Compound & Case & Method & Remark & C_Q (e²qQ/h) of ¹⁷O [MHz] & EFG tensor asymmetry \\
\hline
a-InGaZnO4 obtained at a quenching rate of 270 K ps⁻¹ & O atom (bonded to 3 In; 2.09 Å from the defect) at an O vacancy holding two H (charge +2; as one H on metal and a hydroxyl; the missing O was bonded to 1 In, 1 Ga and 2 Zn; nearest metals Ga at 1.8 Å, Zn at 2.1 Å, In at 2.3 Å, Zn at 2.5 Å and Zn at 3.3 Å) & r2SCAN & such values missed their lab check; a learned potential made the glass & 4.40 & 0.38 \\